Simulation summary

PBE+D3 predicts that BiSb3Te6 [Cm, #8] (remark: doubtful: the average over energy may be far from the value at the Fermi level itself, and can even change the other way) has a N(E) within ~0.4 eV of E_F of 0.097 states/eV per atom.
DFT-PBEsol predicts that scheelite lanthanum niobate(001) (11.5 Å thick layer) has an IP of 6.90 eV.
optB88-vdW gives the (010) surface of Ti3MoN2 [Imm2] (4.1 Å film) (remark: doubtful: it includes the strain energy of another functional's geometry) a γ_surf of 2.04 J m-2.
DFT-PBEsol gives K4ZnCd3O6 [P1, #1] a density of 4.490 g cm⁻³, an average nearest-neighbor distance of 2.235 Å, a lattice constant a of 6.295 Å, a lattice constant b of 6.529 Å, a cell length c of 6.587 Å and an average distance from Cd to its 4 nearest neighbors of 2.201 Å.
DFT (r2SCAN) gives a neutral missing Si atom (v_{Si}) (site 2 of 2) in HfSnGe2Si2N8 [P1, #1] (periodic cell with 28 atoms) an average outward relaxation of the first-neighbor shell around the defect of 0.284 Å and a maximum host-atom displacement of 0.421 Å.
DFT-PBE predicts that Sn2Ge3Se2Te3(010) [Cm, #8] (4.2 Å thick layer) (remark: doubtful: it includes the strain energy of another functional's geometry) has a γ_surf of 0.11 J m-2.
DFT (LDA) gives Sb3GaSe4Te2 [Cm] a lowest optical-branch frequency at the BZ center (negative for an imaginary mode) of 37.81 1/cm.
DFT (r2SCAN) predicts that Ti2CuAl(110) [Pmmm, #47] (6.9 Å thick layer) has a work function Φ of 4.32 eV.
MACE-MPA-0 (machine-learned potential) predicts that the (10-10) surface of ZrN (zirconium nitride) [P6_3/mmc, #194] (8.2 Å thick layer) has a γ_surf of 1.69 J m-2.
PBE+D3(BJ) gives B2Te5(100) [I4/m, #87] (12.0 Å thick layer) an IP of 4.97 eV.
DFT-PBEsol predicts that hexagonal InGaO3(10-10) (11.5 Å thick layer) has a γ_surf of 1.05 J m-2.
DFT (r2SCAN) gives a neutral Si antisite on the Ge site (Si_{Ge}) (site 2 of 5) in Sn2Ge5Si [R3m, #160] (periodic cell with 32 atoms) a N(E) within ~0.4 eV of E_F of 0.056 states/eV per atom.
DFT-PBE predicts that the (100) surface of TaNbSe8 [P422] (18.0 Å film) has a work function Φ of 5.26 eV.
DFT (r2SCAN) predicts that N incorporated on the O sublattice (N_{O}) (next to 1 Hf and 2 Zr) in HfZr2TiO8 [Cmmm, #65] (on 1 of 16 sublattice sites) has a total magnetic moment per cell of 0.999 μB and a maximum spin magnetic moment on a single atom of 0.529 μB.
RPBE predicts that the (10-10) surface of NbReSi [P-62m] (17.8 Å film) (remark: doubtful: it includes the strain energy of another functional's geometry) has a γ_surf of 2.51 J m-2.
DFT-PBE gives a film with its surfaces parallel to the (10-10) planes of MgO (magnesium oxide) (~12 Å thick, outermost Mg replaced by Zn) an IP of 5.74 eV.